SevenNet-l3i5 (machine-learned potential) gives Pt3Cu5 in P4mm a stiffness matrix element C44 of 95.89 GPa, a VRH Poisson's ratio of 0.362, a polycrystalline longitudinal elastic wave velocity vl of 4.363 km s⁻¹, a S-wave velocity of the polycrystalline material of 2.031 km s⁻¹ and an elastic Debye temperature θD of 287.0 K.